## hydroxylated (-111) face of monoclinic-phase HfO2 bearing 2.3 terminal and 2.3 bridging OH groups per square nanometer, Al atom (in C3H8AlO2; bonded to 2 O, and to 2 O of the surface) of the adsorbed product of the step O-AlMe(OiPr)* + H2O → O-Al(OH)(OiPr)* + CH4 (earlier: AlMe2(OiPr) monomer binds at O-H and loses Me as CH4), adsorbed at an areal density of 0.76/nm²
r2SCAN on r2SCAN+rVV10 geometries results
remark: the product may have lower forms
Bader effective charge of aluminum in the ground state: 2.47 e
atoms-in-molecules (AIM) charge on Al with the core vacancy present and its charge counted: 2.96 e
adsorbate Bader electron gain in the core-hole state (overstates charge transfer): 0.29

## freestanding HfO2 membrane with (111) faces and 6 cation layers, derived from the polar oIII polymorph (Pca2_1), c-polarized, +P face with 1 extra OH⁻ and −P face with 1 extra H⁺, doped 2 La for Hf with 1 O vacancy per 45 Å² cell, dopants central
one-shot HSE06 on r2SCAN+rVV10 orbitals and geometries results
remark: not checked against measurements; sensitive to the arrangement of H; the k-mesh can miss a band edge
ionisation energy of the positively polarised face: 7.29 eV
ionization energy of the negative polar surface: 6.76 eV
electron affinity of the positive polar surface: 1.97 eV
electron affinity of the negative polar surface: 1.44 eV
calculated bandgap energy (counting any surface states): 5.32 eV

## outward diffusion of O at the Ru(10-11) surface, the most weakly bound atom of an adsorbed layer of 15.1 O atoms/nm² (10 per cell), with the others left on the surface, from its most stable site up to 2.15 Å deep to that on the surface
rev-vdW-DF2 results
remark: not checked against measurements; a lower route may have been missed; the highest saddle may be that of a move along the surface
overall energy barrier without zero-point correction: 1.29 eV
ZPE correction to Ea: -0.05 eV
preexponential factor A at 300 °C: 1e+13 s⁻¹

## O interstitial defect in amorphous Ga2O3, at a site where it sits at charge 0 as a peroxide ion, one O bonded to Ga at 2.14 and 2.16 Å, the other O to Ga at 1.84 Å
DFT (r2SCAN) results
remark: a learned potential made the glass; not checked against measurements, and a related check on crystals missed; a single hole may be bound too weakly; one site in one model; a lower form of another sort isn't counted
(-1/-2) defect level above the top of the valence band: 0.54 eV

## rutile tin(IV) oxide (No. 136), aluminum–indium defect pair (Al(Sn)–In(Sn)), net charge -1, electron spin 1/2, roughly Cs local symmetry
PBEsol on HSE06 geometries results
total aluminum spin population: -0.01 electrons
total indium spin population: 0.00 electrons
total oxygen spin population: 1.03 electrons
total tin spin population: -0.02 electrons

## gaseous TaI3, name: tantalum triiodide
G0W0@ωB97X-D3(BJ)//ωB97X-D3(BJ) results
remark: not checked against measurements; a ground state's spin is unsure
electron binding energy of occupied level 7, numbered downward from the highest with degenerate levels taken together: 10.7 eV
electron binding energy of occupied level 8, numbered downward from the highest with degenerate levels taken together: 11.3 eV
electron binding energy of occupied level 9, numbered downward from the highest with degenerate levels taken together: 12.5 eV
electron binding energy of occupied level 10, numbered downward from the highest with degenerate levels taken together: 20.9 eV
electron binding energy of occupied level 11, numbered downward from the highest with degenerate levels taken together: 21.4 eV

## α-Al2O3 (0001) (hydroxylated, bridging OH: 15.3 nm⁻²), surface O atom (bonded to 2 Al, and to Hf of the adsorbate; level with the adsorbate-free surface's top heavy atom; one of 2 alike) beside the adsorbed product of the step O-H* + O-Hf(OH)3* → (O)2Hf(OH)2* + H2O (earlier: HfCl4 binds at O-H and loses Cl as HCl, then H2O replaces the grafted group's Cl with OH, releasing HCl (three times)), adsorbed at an areal density of 0.73/nm²
r2SCAN+rVV10 results
remark: the product may have lower forms
minimum bond distance r_min(O–Al): 1.81 Å
longest O–Al bond length: 1.88 Å
oxygen–hafnium bond distance to the adsorbate: 1.94 Å

## α-cristobalite SiO2(101) slab with single (Q3) silanols at a coverage of 4.9 nm⁻², C atom (in a molecule with no bond to the surface; bonded to 3 H and C) of intact adsorbed (1,5-cyclooctadiene)(ethylcyclopentadienyl)iridium, adsorbed at an areal density of 0.61/nm²
HSE06 ΔSCF on r2SCAN+rVV10 geometries results
remark: its lab check passed, but had no case like this
C 1s core ionization energy (relative to the vacuum level of the surface with no adsorbate, calibrated using one experimental peak): 290.47 eV